{"formula": "EuMg2Bi2", "sg": "P-3m1, no. 164", "case": "(0001) biaxial strain, ε = +1.6%", "xc": "r²SCAN", "electronic density of states near the Fermi level (within about 0.2 eV) [states/eV per atom]": 0.556, "degree of spin polarisation around EF [%]": 99.44, "highest spin magnetic moment among all atomic sites [μ_B]": 6.591}
{"formula": "CuAlHfTiO6", "sg": "R3, no. 146", "xc": "GGA-PBE", "cell volume per atom [A^3/atom]": 10.6}
{"formula": "Sc2AuZnGe2", "sg": "Pmm2", "xc": "MACE-MPA-0 (machine-learned potential)", "E_form [eV per atom]": -0.57}
{"formula": "InAlO3", "sg": "R32, no. 155", "xc": "LDA", "calculated lowest direct band-gap energy E_dir [eV]": 3.005}
{"formula": "Cd3ZnO4", "sg": "C2/m, no. 12", "xc": "MACE-MPA-0 (machine-learned potential)", "cell volume per atom [A^3/atom]": 12.7}
{"formula": "CrPC", "sg": "R-3m, no. 166", "xc": "r²SCAN", "electronic density of states near the Fermi level (within about 0.2 eV) [states/eV per atom]": 0.470}
{"formula": "IrCoAl4", "sg": "P4/mmm", "xc": "r²SCAN", "calculated E_gap [eV]": 0.00}
{"formula": "W3CrN4", "sg": "P3m1, no. 156", "xc": "GGA-PBE", "theoretical density [g/cm3]": 11.79, "average nearest-neighbor distance [Å]": 1.946, "lattice constant a [Å]": 2.969, "cell length c [Å]": 12.16, "average Cr-site bond length (4 nearest neighbors) [Å]": 1.858}
{"formula": "Hf2WVO8", "sg": "Cmmm, no. 65", "xc": "LDA", "total magnetic moment per atom [μB/atom]": 0.24}
{"formula": "Pt2GeSi", "sg": "P4/mmm", "xc": "GGA-PBEsol", "cell volume per atom [A^3/atom]": 14.8}
{"formula": "ZrTa4C5", "sg": "R-3m, no. 166", "case": "(0001) biaxial strain, ε = +1.5%", "xc": "PET-OMAD-S (machine-learned potential)", "strain-induced change in total energy [meV/atom]": 7.033, "mean in-plane stress σ∥ (positive = tensile) [GPa]": 6.699}
{"formula": "TiZrPTe2", "case": "sheet, +4.8% uniaxial strain in its plane, at right angles to a shortest lattice vector, other dimensions held", "xc": "GGA-PBEsol", "electronic density of states near the Fermi level (within about 0.2 eV) [states/eV per atom]": 0.443, "strain-induced change in total energy [meV/atom]": 17.76, "in-plane uniaxial stress (+ tensile, − compressive) [N/m]": 5.264}
{"formula": "Mg2Hg3Te5", "sg": "Imm2, no. 44", "xc": "PW91", "calculated lowest direct band-gap energy E_dir [eV]": 0.418}
{"formula": "Cd2ZnS3", "sg": "I-4m2, no. 119", "case": "(001) biaxial strain, ε = -3%", "xc": "GGA-PBE", "calculated E_gap [eV]": 1.19}
{"formula": "CoPtPd2Si4", "sg": "Pm, no. 6", "xc": "GGA-PBEsol", "calculated E_gap [eV]": 0.00}
{"formula": "anatase titania", "case": "(001) biaxial strain, ε = +1%", "xc": "GGA-PBEsol", "minimum optical phonon frequency ω_min at the Γ point (imaginary modes negative) [cm⁻¹]": 114.2}
{"formula": "NbCu", "sg": "P-6m2, no. 187", "xc": "GGA-PBEsol", "electronic density of states near the Fermi level (within about 0.2 eV) [states/eV per atom]": 0.799, "average vF [10⁵ m/s]": 5.005}
{"formula": "Zn2SeTe", "sg": "P3m1", "xc": "Stillinger-Weber (force field)", "GH [GPa]": 32.74, "Hill Young's modulus EH [GPa]": 86.17, "c11 [GPa]": 132.4, "c12 [GPa]": 63.28, "c13 [GPa]": 49.13, "c33 [GPa]": 118.7}
{"formula": "WMo3N4", "sg": "P3m1, no. 156", "case": "P3m1 atomic arrangement with 6% mixed pairs", "xc": "LDA", "theoretical density [g/cm3]": 11.30, "average nearest-neighbor distance [Å]": 2.133, "lattice constant a [Å]": 2.818, "cell length c [Å]": 22.55}
{"formula": "K2TaNbO6", "sg": "P-31c, no. 163", "xc": "GGA-PBE", "E_form [eV per atom]": -2.60}
{"formula": "bismuth selenoiodide", "sg": "Pnma, no. 62", "xc": "PBE+D3(BJ)", "electron effective mass m* [mₑ]": 0.27}
{"formula": "cubic palladium disulfide", "xc": "GGA-PBEsol", "electronic density of states near the Fermi level (within about 0.4 eV) [states/eV per atom]": 0.560}
{"formula": "Pb2InSbO6", "sg": "P4/mmm, no. 123", "xc": "GGA-PBEsol", "electron effective mass m* [mₑ]": 0.33}
{"formula": "MgZnO2", "sg": "Cm, no. 8", "case": "+1.5% [100] uniaxial strain", "xc": "LDA", "reciprocal of the direction-averaged inverse hole effective mass [mₑ]": 0.798, "strain-induced change in total energy [meV/atom]": 0.994, "uniaxial tensile stress (negative in compression) [GPa]": 1.875}
{"formula": "CaZn3O4", "sg": "Amm2", "xc": "r²SCAN", "electron effective mass m* [mₑ]": 0.24}
{"formula": "La3AgGeS7", "sg": "P63, no. 173", "case": "(0001) biaxial strain, ε = +2%", "xc": "SevenNet-0+D3(BJ) (machine-learned potential)", "cell volume per atom [A^3/atom]": 23.0}
{"formula": "Y2InGaO6", "sg": "R3", "case": "on the lattice of Sc2InGaO6", "xc": "GGA-PBEsol", "remark": "without LO-TO splitting", "maximum zone-center phonon frequency (no LO-TO splitting) [cm⁻¹]": 714}
{"formula": "WMoTe4", "sg": "P-6m2, no. 187", "xc": "rev-vdW-DF2", "remark": "without LO-TO splitting", "maximum zone-center phonon frequency (no LO-TO splitting) [cm⁻¹]": 283}
{"formula": "TiCl4", "sg": "P2/c", "case": "on the lattice of HfCl4", "xc": "r²SCAN", "remark": "doubtful", "electron effective mass m* [mₑ]": 5.39}
{"formula": "Ge2CO6", "sg": "C222, no. 21", "case": "pressure: 7.5 GPa", "xc": "GGA-PBE", "longest C–X distance (X = first-shell neighbor) [Å]": 1.377, "relative volume change [%]": -6.295}
{"formula": "Cs2Cd2Sb2SeS5", "sg": "Cm, no. 8", "xc": "PBE+D3(BJ)", "reciprocal of the direction-averaged inverse hole effective mass [mₑ]": 0.624}
{"formula": "Cd2Al3GaS8", "sg": "C2, no. 5", "case": "(010) biaxial strain, ε = +3%", "xc": "GGA-PBEsol", "strain-induced change in total energy [meV/atom]": 5.028, "mean in-plane stress σ∥ (positive = tensile) [GPa]": 1.242}